Calculated properties

gaseous CuCl(CO), name: carbonylchlorocopper / binary-encounter-Bethe (BEB) theory on G0W0 levels//ωB97X-D3(BJ) (remark: not checked against measurements) / electron-impact ionization rate coefficient (Maxwellian electrons, kT = 2 eV) 2.3e-16 m³/s / electron-impact ionization rate coefficient (Maxwellian electrons, kT = 3 eV) 1.8e-15 m³/s / electron-impact ionization rate coefficient (Maxwellian electrons, kT = 5 eV) 1.1e-14 m³/s / electron-impact ionization rate coefficient (Maxwellian electrons, kT = 10 eV) 5.9e-14 m³/s
gaseous AuCl(C2H4), name: chloro(ethylene)gold / binary-encounter-Bethe (BEB) theory on G0W0 levels//ωB97X-D3(BJ) (remark: not checked against measurements) / electron-impact ionization rate coefficient (Maxwellian electrons, kT = 2 eV) 4.6e-16 m³/s / electron-impact ionization rate coefficient (Maxwellian electrons, kT = 3 eV) 3.7e-15 m³/s / electron-impact ionization rate coefficient (Maxwellian electrons, kT = 5 eV) 2.3e-14 m³/s / electron-impact ionization rate coefficient (Maxwellian electrons, kT = 10 eV) 1.1e-13 m³/s
gaseous Te(SiMe3)2, name: bis(trimethylsilyl)tellurium / binary-encounter-Bethe (BEB) theory on G0W0 levels//ωB97X-D3(BJ) (remark: not checked against measurements) / electron-impact ionization rate coefficient (Maxwellian electrons, kT = 2 eV) 1.7e-15 m³/s / electron-impact ionization rate coefficient (Maxwellian electrons, kT = 3 eV) 1.1e-14 m³/s / electron-impact ionization rate coefficient (Maxwellian electrons, kT = 5 eV) 5.8e-14 m³/s / electron-impact ionization rate coefficient (Maxwellian electrons, kT = 10 eV) 2.6e-13 m³/s
gaseous Ga(NH2)3, name: triamidogallium / binary-encounter-Bethe (BEB) theory on G0W0 levels//ωB97X-D3(BJ) (remark: not checked against measurements) / electron-impact ionization rate coefficient (Maxwellian electrons, kT = 2 eV) 3.9e-16 m³/s / electron-impact ionization rate coefficient (Maxwellian electrons, kT = 3 eV) 2.8e-15 m³/s / electron-impact ionization rate coefficient (Maxwellian electrons, kT = 5 eV) 1.7e-14 m³/s / electron-impact ionization rate coefficient (Maxwellian electrons, kT = 10 eV) 8.1e-14 m³/s